Calculated properties

According to HSE06, wurtzite Ga₀.₇₅Sc₀.₂₅N with 16.7% In on the cation sublattice (stress-free, Ga₂₈Sc₁₂In₈N₄₈ SQS supercell, one configuration) (remark: not checked against measurements) has a unit-cell edge length a of 3.329 Å and a lattice constant c of 5.295 Å.
According to ωB97M-V//ωB97X-D3(BJ), the dissociative (e,2e) reaction of gas-phase OsO₃F leading to neutral OsO₂F and the O⁺ ion (remark: not checked against measurements) has a thermochemical threshold at 0 K of 17.33 eV.
According to HSE06-D3(BJ)//r²SCAN+rVV10, the reaction O-GaEt2* + H2O → O-GaEt(OH)* + C2H6 (co-reactant's ligand exchange; following O-H* + GaEt3 → O-GaEt2* + C2H6; the grafted Ga is bonded to one O and one OH of the surface) on hydroxylated β-Ga2O3(010), with 5.8 terminal OH and 5.8 bridging OH per nm² (1.37 nm² cell) (remark: not checked against measurements) has an adsorption energy before reaction (negative if bound) of -0.77 eV, an overall reaction energy, from separated reactants to separated products of -1.03 eV, an overall reaction energy at the best site found, separated reactants to separated products of -1.62 eV, a reaction energy to the adsorbed product state, referenced to the separated reactants, before desorption of -1.22 eV and a desorption energy of the gaseous product of 0.19 eV.
At the ωB97M-V//ωB97X-D3(BJ) level, gaseous Fe(CO)3(NMe3)⁺ (quartet, cation of: tricarbonyl(trimethylamine)iron) (remark: a ground state's spin is unsure) shows an electronic energy difference E(doublet) − E(quartet) of 0.26 eV.
According to PBEsol, interstitial Ru (Ruᵢ) diffusion in GaN (path: the lowest for long-range travel within one plane, charge +2) (remark: a change of spin could lower the barrier; not checked against measurements) has a lowest principal value of the elastic dipole difference, saddle point minus orientation-averaged ground state (positive = expansive) of 0.8 eV, a ΔP2 (ΔP1 ≤ ΔP2 ≤ ΔP3), principal values of the saddle-point elastic dipole minus the orientation-averaged ground-state dipole, positive = expansive of 6.6 eV and a largest eigenvalue of ΔPij = Pij(saddle) − ⟨Pij(ground state)⟩ averaged over orientations (positive for lattice expansion) of 19.0 eV.
At the transition-state theory on optB88-vdW//r²SCAN+rVV10 level, the reaction [C6H5N]H* + MoO2Br2 → [C6H5N]MoO2Br* + HBr at a full inhibitor layer of aniline (bound by aniline → C6H6N* + ½ H2; 2.6 per nm²) on clean Mo(110) surface (1.54 nm² surface unit cell, gas-phase pressure of 10 Pa) (remark: not checked against measurements; with estimated vibrations) shows an Arrhenius activation energy of the reaction from the adsorbed state at 400 °C of 1.43 eV, a decadic logarithm of the rate coefficient in s⁻¹ for reaction out of the adsorbed state at 400 °C of 2.5, a decadic logarithm of the reverse reaction rate constant, k in s⁻¹, at 400 °C of 7.1, a base-10 logarithm of the product desorption rate constant in s⁻¹ at 400 °C of 13.1 and a log10 of the reaction probability per impingement at T = 400 °C of -8.8.
At the r2SCAN level, an O atom (neighbours Zn at 1.96 Å (which has 4 O), Zn at 2.09 Å (5 O), In at 2.16 Å (6 O), In at 2.18 Å (6 O)) in amorphous indium gallium zinc oxide with an atomic ratio of In:Ga:Zn = 5:1:3 (non-defective cell, melt-quench realization 1) (remark: not checked against measurements; a learned potential made the glass) shows an O 1s BE shift (initial state only) vs. mean O BE of the defect-free film of 0.15 eV.
According to scalar-relativistic r²SCAN, a two-atom system of uncharged H and Zr in free space (lowest-lying state found, unrestricted orbitals) has a ⟨S²⟩ at 0.25 Å of 8.75, a ⟨S²⟩ at 0.3 Å of 8.75, a ⟨S²⟩ at 0.35 Å of 8.75, a ⟨S²⟩ at 0.4 Å of 8.75, a ⟨S²⟩ at 0.45 Å of 3.77 and a ⟨S²⟩ at 0.5 Å of 3.77.
According to RPBE ΔSCF on r²SCAN+rVV10 geometries, a C atom (bonded to 3 H and C) of intact adsorbed EtOH on TiSi₂(001) (Strukturbericht C54, clean surface) (adsorbed at an areal density of 0.64/nm²) (remark: not checked against measurements; the thin slab distorts; the surface is metastable, as it has a lower form; the hole is probably overscreened in this small cell) has a core-level C 1s binding-energy shift (relative to C bonded to 3 H and C in gaseous EtOH, after adding the adsorbate-free surface's work function) of -0.96 eV.
According to r2SCAN, a +2 charged peroxide defect (self-trapped holes) in amorphous indium gallium zinc oxide (In:Ga:Zn = 2:3:1) (avg. of sites at the VB top, EF at the CB bottom, vs. perfect film) (remark: a learned potential made the glass; not checked against measurements, and a related check on crystals missed) has an energy of formation for charge state +2 of 3.30 eV.
According to PW6B95-D3(BJ)//ωB97X-D3(BJ), the gas-phase ligand exchange RuCl2(CO)3 + AlH3 → RuHCl(CO)3 + AlH2Cl (remark: not checked against measurements) has a H(products) − H(reactants) at 298 K of -147.3 kJ mol⁻¹.
According to optB86b-vdW, a van der Waals heterostructure of monolayer PtS₂ on polar monolayer Ga₂S₃ (α-In₂Se₃ structure) (commensurate 1×1 on 1×1 cell with the polar layer strained, its dipole moment away from PtS₂, contact on its octahedrally coordinated side) (remark: not checked against measurements) has a VB edge position relative to E_vac on the upper side of -6.364 eV and a conduction band minimum relative to the top vacuum level of -5.222 eV.
At the r²SCAN+rVV10 level, the reaction SiH2(g) + H* → SiH3* (insertion in a surface bond) at a surface Si atom on H-covered Si(001)-2×1, strained by −1.5% in its plane (2.29 nm² cell) (remark: a structure isn't fully relaxed) shows a zero-point vibrational contribution to the energy of reaction, with the separated reactants as the zero of energy and the product as the final state of 0.15 eV.
According to optB88-vdW//rev-vdW-DF2, an adlayer of dmbd on Al-terminated RuAl(100) (1.61 nm² cell, dmbd: 2,3-dimethylbutadiene) (remark: not checked against measurements; a forced packing, past saturation) has an average binding energy per adsorbate at 3.7 per nm², with negative meaning bound of -1.04 eV and an average binding energy per adsorbate at 4.3 per nm², with negative meaning bound of -0.64 eV.
At the ωB97M-V/SMD//B3LYP-D4 level, the third transition state in the aqueous cleavage of the Si-H bond of Si(GeH3)2(OH)-H (a cluster model of SiGe) by OH⁻ (3 further explicit waters, etchant at 1 mol/L, associative path; at this point: H transfer) shows an IAO atomic charge at the Si centre of 1.16 e and an IAO partial charge of the leaving hydrogen atom of -0.45 e.
At the rev-vdW-DF2 level, the surface reaction CH₃CH_ads → CH₂CH_ads + H_ads on single-crystal W(110) (remark: not checked against measurements) shows a reaction energy E_rxn, non-interacting separate adsorbates of -0.81 eV.
At the r²SCAN+rVV10 level, a substrate-free HfO₂ film 12 cation layers thick, cut parallel to the (201) plane of the antipolar Pbca crystal (indices in the a, b, c = 10.0, 5.2, 5.0 Å setting, adsorbate-free) (remark: not checked against measurements) shows a mean nearest-neighbor cation–anion distance in cation layer 1 from the surface (two-face average) of 2.050 Å, a mean nearest-neighbor cation–anion distance in cation layer 2 from the surface (two-face average) of 2.134 Å, a mean nearest-neighbor cation–anion distance in cation layer 3 from the surface (two-face average) of 2.148 Å, a mean nearest-neighbor cation–anion distance in cation layer 4 from the surface (two-face average) of 2.133 Å, a mean nearest-neighbor cation–anion distance in cation layer 5 from the surface (two-face average) of 2.132 Å and a mean nearest-neighbor cation–anion distance in cation layer 6 from the surface (two-face average) of 2.133 Å.
At the transition-state theory on rev-vdW-DF2//r²SCAN+rVV10 level, the reaction O-H* + SiMe2(NMe2)2 → O-SiMe2(NMe2)* + HNMe2 (SiMe2(NMe2)2 = bis(dimethylamino)dimethylsilane) on model ruthenium native oxide, disordered RuO₂ on Ru(0001), OH density 3.8 per nm² (1.57 nm² surface unit cell, gas-phase pressure of 10 Pa) (remark: this method missed its lab check on sticking probabilities; a higher saddle may lie on the way; includes a change of the surface's moments; includes a rearrangement of the surface; its electronic state is in doubt; one patch of a glass that a learned potential made; with estimated vibrations) shows an Arrhenius activation energy of the reaction from the adsorbed state at 250 °C of 0.66 eV and a decadic logarithm of the rate coefficient in s⁻¹ for reaction out of the adsorbed state at 250 °C of 7.9.
At the B2GP-PLYP-D3(BJ)//ωB97X-D3(BJ) level, the gas-phase dissociation SiMe3(iPr) → SiMe3 + iPr (remark: not checked against measurements) shows a BDE(0 K) of 3.54 eV.
At the r²SCAN on HSE06 geometries level, the vacancy-H pair (V_{Si}–Hᵢ) in zinc blende Si₀.₅Ge₀.₅ (an ordered alloy, charge -2, spin 1/2, about Cs symmetry, nucleus: Si with 4 Ge at 2.40 to 2.42 Å, 6.3 Å from the atom with the most spin, mean of 2 alike) (remark: the isotropic part lacks core polarization) shows a ²⁹Si isotropic hyperfine coupling constant of -14.4 MHz and a ²⁹Si dipolar hyperfine coupling T (A∥ = a_iso + 2T) of -2.36 MHz.
According to r²SCAN ΔSCF on r²SCAN+rVV10 geometries, a C atom (bonded to 3 H and Si; one of 3 alike) of intact adsorbed SiMe3(OH) on clean Ru(0001) surface (adsorbed at an areal density of 0.99/nm²) (remark: its lab check passed, but had no case like this) has a BE(C 1s) relative to the Fermi edge with single-line experimental calibration of 284.01 eV.
According to HSE06 (partly with r²SCAN force constants) + T-matrix and Boltzmann transport, a Hf-on-Zn substitution (Hf_{Zn}) in GaInZnO₄ (space group R3m, rhombohedral) (modeled as ordered, q = +2 defects at 1E20/cm³, no phonon scattering by electrons or holes) (remark: the same calculation in r2SCAN missed its lab check on dopants that give free carriers; the defect's scattering is probably a little low; the real, disordered material conducts heat much less well) has an average phonon-defect scattering rate at 0.5 THz due to force-constant changes only of 0.011 ns⁻¹, an average phonon-defect scattering rate at 1 THz due to force-constant changes only of 0.15 ns⁻¹, an average phonon-defect scattering rate at 1.5 THz due to force-constant changes only of 0.95 ns⁻¹, an average phonon-defect scattering rate at 2 THz due to force-constant changes only of 5.9 ns⁻¹, an average phonon-defect scattering rate at 3 THz due to force-constant changes only of 42 ns⁻¹ and an average phonon-defect scattering rate at 4 THz due to force-constant changes only of 30 ns⁻¹.
According to r²SCAN+rVV10, a C atom (in C12H14Hf; bonded to H, 2 C and Hf; one of 8 alike) of the adsorbed product of the step O-H* + O-Hf(MeCp)2(OMe)* → (O)2Hf(MeCp)2* + MeOH (earlier: Hf(MeCp)2Me(OMe) binds at O-H and loses Me as CH4) on amorphous SiO2 with 4.1 OH per nm² (coverage 0.69 per nm²) (remark: one small patch, and a learned potential made the glass; the surface is metastable, as it has a lower form; the product may have lower forms) has a bond length d(C-H) of 1.08 Å, a lower end of the C–C bond-length range of 1.41 Å, a longest C–C bond of 1.43 Å, a bond length d(C-Hf) of 2.50 Å and a perpendicular height above the outermost heavy atom of the adsorbate-free substrate of 2.9 Å.
According to ωB97M-V//PBE0-D3(BJ), the gas-phase reaction Zr(tBu)(NMe2)3 → ZrH(NMe2)3 + Me2C=CH2 (remark: not checked against measurements) has a one-step activation enthalpy at 298 K of 127.9 kJ mol⁻¹, a one-step Gibbs energy of the transition state relative to the reactants at 298 K and 1 bar of 129 kJ mol⁻¹, a one-step Gibbs energy of the transition state relative to the reactants at 500 K and 1 bar of 129 kJ mol⁻¹ and a one-step Gibbs energy of the transition state relative to the reactants at 700 K and 1 bar of 130 kJ mol⁻¹.
According to transition-state theory on ωB97M-V//r²SCAN+rVV10, the reaction AsH3 → AsH2* + H* (with the H going to the surface's O) on amorphous Al2O3 with 7.2 OH per nm² (1.11 nm² cell, gas at 10 Pa) (remark: r2SCAN+rVV10 missed its lab check on sticking probabilities; a lower path may exist; one patch of a glass that a learned potential made; the product can fall back, so it assumes a further step that takes 1 s; the slab has a lower form) has a log10 of the site-normalized net reaction rate in s⁻¹ at 150 °C, with competing channels neglected of -12.2, a log10 of the site-normalized net reaction rate in s⁻¹ at 250 °C, with competing channels neglected of -11.9, a log10 of the site-normalized net reaction rate in s⁻¹ at 350 °C, with competing channels neglected of -11.8 and a log10 of the site-normalized net reaction rate in s⁻¹ at 450 °C, with competing channels neglected of -11.6.
At the PBE0-D3(BJ) on r²SCAN+rVV10 geometries level, the reaction Si-C + NH3 → Si-NH2 + H-C of one molecule with one Si-C bond in SiOCN (amorphous, 11 at% H, model formula Si₄₀O₄₀N₁₈C₁₀H₁₄) (for one 1.88 Å bond taken as typical, with C (coordinated to 2 H and 2 Si, at 106°, 106° and 129° to the bond) displaced from the attacked Si (coordinated to 2 O, 1 N and 1 C)) (remark: not checked against measurements; the glass is a bond-switching model) shows an initial-state energy (molecule next to the bond) referenced to the free gas and the bare glass of -0.01 eV.
At the CCSD(T) with measured sublimation enthalpies and rev-vdW-DF2's formation energy of the solid level, the reaction Mo(N(CH3)2)4(g) + 2 SiH4(g) → MoSi2(s) + 4 CH3NCH2(g) + 6 H2(g) shows a reaction enthalpy at 298 K of -0.03 eV.
At the harmonic transition-state theory on RPBE//rev-vdW-DF2 level, the reaction CH3NHCH2* → CH3NHCH* + H* on Si-terminated MnP-type RhSi(011) (axes b < a < c) shows a log10 of the rate constant of the forward reaction in s⁻¹ at 200 °C of 8.3, a log10 of the rate constant of the forward reaction in s⁻¹ at 300 °C of 9.3, a log10 of the rate constant of the forward reaction in s⁻¹ at 400 °C of 10.0 and a log10 kb (s⁻¹ per site, unit coverages) at 300 °C of 9.1.
According to HSE06 + transition-state theory with r²SCAN prefactors, interstitial H in amorphous In2O3 (180-atom sample no. 7) (remark: a learned potential made the glass; the activation energy is too high, to judge by measurements) has an Ea(D) of the defect (q = +1, 100–400 °C) of 1.23 eV and a log₁₀(D₀ / cm² s⁻¹) for charge state +1, 100–400 °C of -1.5.
According to PBEsol ΔSCF on HSE06 geometries, an added W atom (bonded to 5 O at 1.78 to 1.94 Å; 2.3 Å into the amorphous InGa3Zn2O8 from the interface) at W on Ga's site with added H (charge +4; 2.8 Å into the amorphous InGa3Zn2O8 from the interface) in a stack of Al₂O₃ on InGa₃Zn₂O₈ (both amorphous) (remark: atoms' shifts narrowly missed their lab check; one small model of the interface; includes a wider rearrangement of the stack; a lower structure may be missing; a final state kept from drawing electrons into an empty level) has a W 4f7/2 peak position (binding energy, amorphous InGa₃Zn₂O₈ VBM at zero, calibrated to one experimental peak) of 33.59 eV.
According to HSE06 on r²SCAN geometries, an O atom (bonded to 3 In; 2.83 Å from the defect) at an O vacancy (charge 0; the missing O was bonded to 4 In; nearest metals In at 2.2 Å, In at 2.2 Å, In at 2.4 Å, In at 2.4 Å and In at 3.1 Å) in amorphous indium gallium zinc oxide with an atomic ratio of In:Ga:Zn = 4:2:3 (remark: such values missed their lab check; a learned potential made the glass) has a ¹⁷O C_Q of 5.37 MHz.
At the HISS level, an N DB with two Si back bonds near the Si₂N₂O/(001) Si interface (4.7 Å into the amorphous Si2N2O from interface 2, total charge 0, reaction: N-H + H′2 → N-H′ + HH′) (remark: one path at one site in one model; not checked against measurements) shows a forward reaction barrier of 2.96 eV, a reverse barrier of 2.96 eV and a reaction energy of 0.00 eV.